We ran DFT-HSE06 on substitutional vanadium on the hafnium site in monoclinic HfO$_{2}$ (overall spin moment 0 μB when the defect charge is +1, 1 μB when it is 0) (remark: the host also self-traps holes; such values missed their lab check) and found that its photoluminescence linewidth at 0 K for recombination of a valence-band hole with the defect in charge state 0 is 0.45 eV.